Simulation summary

Formula & System & Method & Remark & Result \\
\hline
Mo(CH2CHCH2)Cp(CO)2 adsorbed on Mo(110) & - & RPBE//rev-vdW-DF2 & the same calculation in rev-vdW-DF2 missed its lab check & adsorbate binding energy (negative = attractive) -2.33 eV; reaction energy to form it from solid molybdenum and gaseous CH₄, H₂O and H₂ 11.39 eV \\
SiH2(NMe2)2 adsorbed on fluorinated monoclinic HfO2(-111), with 18.3 F per nm² & molecular adsorption, coverage 0.76 nm⁻² & rev-vdW-DF2//r²SCAN+rVV10 & not checked against measurements; the surface is metastable, as it has a lower form; a bond of the surface opens & electronic adsorption energy ΔE_ads, exothermic negative -1.22 eV \\
HNEt2 adsorbed on α-quartz SiO2(0001) with 9.7 geminal silanols per nm² & coverage 0.70 per nm², intact & HSE06-D3//r²SCAN+rVV10 & the same calculation in r2SCAN+rVV10 missed its lab check; at best metastable, as a reacted form is lower in r2SCAN+rVV10 & electronic adsorption energy ΔE_ads, exothermic negative -0.78 eV \\
benzotriazole adsorbed on Si(100)-(2×1), with one OH and one H on each dimer, and every OH on the same side of the row & molecular adsorption, coverage 0.85 nm⁻² & ωB97M-V//r²SCAN+rVV10 & not checked against measurements & electronic adsorption energy ΔE_ads, exothermic negative -0.91 eV \\
BCl3 adsorbed on a free monolayer of MoS2, with one top S in 16 missing & coverage 0.72 per nm², intact & r²SCAN+rVV10 & not checked against measurements & electronic adsorption energy ΔE_ads, exothermic negative -0.40 eV \\
CH₃CH₂I adsorbed on Ru(0001) already carrying 5.9 CH₃ adsorbates per square nanometre & surface cell area 1.02 nm² & rev-vdW-DF2 & this method missed its lab check on clean surfaces & adsorbate binding energy (negative = attractive) -0.83 eV; weakening of adsorption relative to the clean surface (positive if weaker) 0.60 eV \\
SiBr₃Cl* on Si-terminated NbSi₂(101̄2) & - & rev-vdW-DF2 & this method missed its lab check & adsorbate binding energy (negative = attractive) -0.50 eV; ΔE_form (ref. HCl(g), SiH₄(g), HBr(g), H₂(g)) -3.53 eV \\
atomic O adsorbed on β-Si3N4(0001) with 6.0 F and 6.0 NH per nm² & coverage 0.67 per nm² & RPBE-D3//r²SCAN+rVV10 & not checked against measurements; a bond of the surface opens & electronic adsorption energy ΔE_ads, exothermic negative -2.34 eV; E(adsorbate/surface) − E(surface) − ½E(O₂) 0.55 eV \\
hexafluorobutadiene adsorbed on hydroxylated bixbyite Y2O3(111), with 3.1 bridging OH per nm² & molecular adsorption, coverage 0.52 nm⁻² & HSE06-D3//r²SCAN+rVV10 & not checked against measurements; at best metastable, as a reacted form is lower in r2SCAN+rVV10 & electronic adsorption energy ΔE_ads, exothermic negative -2.07 eV \\
2-dimethylaminoethanol adsorbed on hydroxylated α-Al2O3(0001), with 15.3 bridging OH per nm² & molecular adsorption, coverage 0.73 nm⁻² & HSE06-D3//r²SCAN+rVV10 & not checked against measurements & electronic adsorption energy ΔE_ads, exothermic negative -1.06 eV \\
O₃ on O-terminated TiN(111), with 1 ML O in the next-layer N sites and 1/3 of the O atoms capped by H & molecular adsorption, coverage 1.08 nm⁻² & r²SCAN+rVV10 & not checked against measurements; an idealized termination; at best metastable, as a reacted form is lower in r2SCAN+rVV10; a bond of the surface opens & electronic adsorption energy ΔE_ads, exothermic negative -3.77 eV \\
NH3 adsorbed on fluorinated anatase TiO2(001), with 4.7 terminal F per nm² & molecular adsorption, coverage 0.78 nm⁻² & HSE06-D3//r²SCAN+rVV10 & not checked against measurements; the real surface's reconstruction is left out & electronic adsorption energy ΔE_ads, exothermic negative -1.16 eV \\
MoCl₅ on clean α-MoO₃(010) & molecular adsorption, coverage 0.77 nm⁻² & r²SCAN+rVV10 & not checked against measurements; the gap nearly closes, so it's sensitive to the cell and method & electronic adsorption energy ΔE_ads, exothermic negative -0.79 eV \\
AlH₂(acac) on Al/Sc-terminated Al₃Sc(111) & acac: acetylacetonate & optB88-vdW//rev-vdW-DF2 & the same calculation in rev-vdW-DF2 missed its lab check & adsorbate binding energy (negative = attractive) -1.84 eV; reaction energy to form it from solid aluminum and gaseous CH₄, H₂O and H₂ 2.05 eV \\
SnCl4 adsorbed on hydroxylated monoclinic ZrO2(-111), with 4.5 bridging OH per nm² & coverage 0.75 per nm², intact & HSE06-D3//r²SCAN+rVV10 & not checked against measurements; a bond of the surface opens & electronic adsorption energy ΔE_ads, exothermic negative -3.02 eV \\
CH₃CH(CH₃)CH₃ on Al/Rh-terminated RhAl(110) & - & optB88-vdW//rev-vdW-DF2 & the same calculation in rev-vdW-DF2 missed its lab check & adsorbate binding energy (negative = attractive) -0.56 eV; ΔE_form (ref. CH₄(g) and H₂(g)) 1.34 eV \\
MgCp2 adsorbed on Ge(100)-(2×1), with one H on each dimer atom & molecular adsorption, coverage 0.78 nm⁻² & HSE06-D3//r²SCAN+rVV10 & not checked against measurements & electronic adsorption energy ΔE_ads, exothermic negative -0.66 eV \\
InMe3 adsorbed on Si0.5Ge0.5(100)-(2×1), with one H on each dimer atom & molecular adsorption, coverage 0.82 nm⁻² & RPBE-D3//r²SCAN+rVV10 & not checked against measurements; one random arrangement of the alloy; at best metastable, as a reacted form is lower in r2SCAN+rVV10 & electronic adsorption energy ΔE_ads, exothermic negative -0.44 eV \\
BH2N(C(CH3)(NCH(CH3)2))(CH(CH3)2) adsorbed on Cu(111) & - & RPBE//rev-vdW-DF2 & the same calculation in rev-vdW-DF2 missed its lab check & adsorbate binding energy (negative = attractive) 0.97 eV; ΔE_form (ref. BH₃(g), NH₃(g), CH₄(g), H₂(g)) 7.97 eV \\
SiH₂I₂ adsorbed at the Si-terminated (011) face of MnP-structured RhSi, with axes b < a < c & - & RPBE//rev-vdW-DF2 & the same calculation in rev-vdW-DF2 missed its lab check; some starts fell apart, so it may be short-lived & adsorbate binding energy (negative = attractive) 0.29 eV; formation energy referenced to gas-phase HI, SiH₄ and H₂ -0.94 eV \\
HMe-amd adsorbed on Sc/Si-terminated ScSi(010) (axes c < a < b) & HMe-amd: N,N'-dimethylacetamidine & optB88-vdW//rev-vdW-DF2 & the same calculation in rev-vdW-DF2 missed its lab check; the program warned about an electronic state & adsorbate binding energy (negative = attractive) -1.81 eV; formation energy referenced to gas-phase CH₄, NH₃ and H₂ 2.68 eV \\
O₃ adsorbed on bare wurtzite-phase ZnO(101̄0) & molecular adsorption, coverage 0.75 nm⁻² & RPBE-D3//r²SCAN+rVV10 & the gap nearly closes, so it's sensitive to the cell and method & electronic adsorption energy ΔE_ads, exothermic negative -0.84 eV \\
SiCl₂ on Co/Si-terminated CoSi₂(110) & - & RPBE//rev-vdW-DF2 & the same calculation in rev-vdW-DF2 missed its lab check & adsorbate binding energy (negative = attractive) -1.51 eV; formation energy referenced to gas-phase HCl, SiH₄ and H₂ -1.60 eV \\
Mo(C6H6)2 adsorbed on Co(0001), with a full layer of H in fcc hollows & coverage 1.19 per nm², intact & r²SCAN+rVV10 & not checked against measurements & electronic adsorption energy ΔE_ads, exothermic negative -0.99 eV \\